DFT results

| Formula | Symmetry | Case | Functional | Result |
|---|---|---|---|---|
| tetradymite-type Bi2Te2Se | R-3m | +3% uniaxial strain along [1-100] | rVV10 | lowest q = 0 optical phonon frequency ν_opt (minus sign if imaginary) 35.84 cm⁻¹ |
| Mg2Cd3Se5 | I-4m2 | -0.5% biaxial strain in the (001) plane | r2SCAN | lowest q = 0 optical phonon frequency ν_opt (minus sign if imaginary) 36.52 cm⁻¹; one-third of the trace of the high-frequency dielectric tensor 5.413; direction-averaged n(0) 2.327 |